Calculated properties

Crystal, Case, Functional, Remark, Thermochemical threshold energy at 0 K [eV]
gas-phase dissociative ionization e⁻ + SiEtF3 → SiF3⁺ + C2H5 + 2 e⁻, -, CCSD(T)//ωB97X-D3(BJ), not checked against measurements, 13.27
gas-phase dissociative ionization e⁻ + BH(OiPr) → B(OiPr) + H⁺ + 2 e⁻, -, ωB97M-V//ωB97X-D3(BJ), not checked against measurements, 15.68
gas-phase dissociative electron attachment e⁻ + SeMeBr → SeBr + CH3⁻, -, B2GP-PLYP-D3(BJ)//ωB97X-D3(BJ), not checked against measurements, 2.53
electron ionization of gaseous CH₂CHO with neutral loss of HCO to leave CH₂⁺ and 2 free electrons, parent molecule: vinoxy radical, CCSD(T)//ωB97X-D3(BJ), not checked against measurements, 14.53
gas-phase dissociative ionization e⁻ + FeCpCl(CO) → FeCpCl⁺ + CO + 2 e⁻, -, r2SCAN-D4//ωB97X-D3(BJ), not checked against measurements; a ground state's spin is unsure, 9.02
the gas-phase dissociative ionization e⁻ + CFClI → CFCl + I⁺ + 2 e⁻, -, r2SCAN-D4//ωB97X-D3(BJ), not checked against measurements, 11.92
reaction InH(OH₂)(g) + e⁻ → InH⁻(g) + H₂O(g), -, B2GP-PLYP-D3(BJ)//ωB97X-D3(BJ), not checked against measurements, 0.02
gas-phase dissociative electron attachment e⁻ + AlCpCl → AlCp + Cl⁻, -, r2SCAN-D4//ωB97X-D3(BJ), not checked against measurements, -0.50